First-principles data

BiSbTe3, sheet, +4% uniaxial strain along a shortest lattice vector, other dimensions held by DFT (PBEsol) -> hole mass (harmonic mean over directions) 0.416 m_e, energy relative to the unstrained cell 8.570 meV/atom, uniaxial stress, positive in tension 2.183 N/m
La2Pd4As3Sb (P-4m2) by DFT-LDA (remark: doubtful: it includes the strain energy of another functional's geometry) -> formation energy -0.92 eV per atom
CaO$_{7}$V$_{2}$Zn (C2) by r2SCANh -> volume 13.1 Å³ per atom
AgSr$_{2}$Tl (P2$_{1}$/m) by DFT (r2SCAN) -> density 5.924 g/cm³, mean distance to the nearest neighbour 3.179 Å, lattice constant b 4.883 Å, β of the conventional cell 108.6 °, mean distance from the Tl site to its 2 nearest neighbours 2.943 Å
Ge$_{2}$Si$_{13}$Sn (P-42m) by DFT (r2SCAN) -> elastic constant C33 153.0 GPa, elastic constant C44 75.69 GPa, Poisson's ratio (Hill average) 0.212, Vickers hardness (empirical estimate) 9.566 GPa, longitudinal speed of sound in a polycrystal 7.504 km/s, transverse speed of sound in a polycrystal 4.534 km/s
LiNbTe$_{2}$ (P6$_{3}$/mmc) by DFT (r2SCAN) -> hole mass (harmonic mean over directions) 0.785 m_e, shear modulus (Hill average) 35.49 GPa, Young's modulus (Hill average) 87.29 GPa, elastic constant C11 113.0 GPa, elastic constant C12 30.84 GPa
Al$_{2}$Cu$_{4}$Ni (R-3m) by DFT (r2SCAN) -> volume 12.2 Å³ per atom
Bi$_{2}$InSe$_{4}$ (Pbam) by DFT (PBEsol) -> density 7.600 g/cm³, mean distance to the nearest neighbour 2.810 Å, lattice constant a 7.237 Å, lattice constant b 11.53 Å, lattice constant c 4.444 Å, mean distance from the Se site to its first shell of neighbours 2.937 Å
Ta2Ru4NiPt (P4/mmm) by SevenNet-0 (machine-learned potential) -> shear modulus (Hill average) 41.78 GPa, Young's modulus (Hill average) 119.1 GPa, elastic constant C11 323.3 GPa, elastic constant C12 238.5 GPa, elastic constant C13 238.8 GPa, elastic constant C33 316.6 GPa
OZnZr$_{2}$ (Cmcm) by hybrid DFT (HSE06) -> volume 15.4 Å³ per atom
Ga$_{2}$Ru (Fddd), +1% biaxial strain parallel to (001) by SCAN -> theoretical smallest direct gap 1.246 eV
Al$_{2}$Cu$_{2}$IrNi$_{2}$Pt (P-4m2) by PET-OMat-S (machine-learned potential) -> formation energy -0.39 eV per atom
Ba$_{2}$O$_{6}$ScTa (P4/mmm), uniaxial strain ∥ [001]: -1.5% by PET-OMat-S (machine-learned potential) -> volume 14.3 Å³ per atom
Hf$_{4}$InPt$_{4}$Sb$_{2}$Tl (I-4) by DFT (PBEsol) -> volume 21.0 Å³ per atom
GeS$_{3}$Sr$_{2}$ (C2/c) by TASK -> theoretical band gap 3.24 eV
Ag$_{4}$NpO$_{5}$ (I4/m) by SevenNet-0 (machine-learned potential) -> bulk modulus 59 GPa
CoGe$_{2}$Ir$_{3}$ (P-6m2) by PBEsol+DMFT -> largest lasting moment of a d shell in the paramagnet 0.250 μB, largest instantaneous moment of a d shell 1.440 μB, mass enhancement of the quasiparticles 1.218
Ti$_{2}$C (dititanium carbide) (P-3m1) by DFT (PBEsol) -> volume 12.9 Å³ per atom
Cd$_{3}$MgSe$_{5}$TeZn$_{2}$ (Cm), under +0.75% shear between [100] and [010] by hybrid DFT (HSE06) -> theoretical smallest direct gap 1.861 eV, energy relative to the unstrained cell 0.068 meV/atom, shear stress 0.104 GPa
GaBP2 (P-4m2) by DFT (r2SCAN) -> transverse speed of sound in a polycrystal 4.907 km/s, elastic Debye temperature 644.5 K
HgPb$_{3}$Se$_{2}$Te$_{2}$ (R3m) by hybrid DFT (HSE06) -> volume 30.8 Å³ per atom
Ge3Te4 (R-3m), at 4 GPa by MS0 -> density of states within about 0.2 eV of the Fermi level 0.487 states/eV per atom
Fe2ZnSn4 (R-3m) by AM05 (remark: not the ground state) -> density of states within about 0.2 eV of the Fermi level 1.101 states/eV per atom, spin polarisation near the Fermi level -59.66 %, largest spin moment on one atom 1.655 μB
FeMn$_{2}$Pd$_{2}$Pt (P4mm), uniaxial strain ∥ [110]: -1.5% by LDA (VWN) (remark: not the ground state) -> theoretical band gap 0.00 eV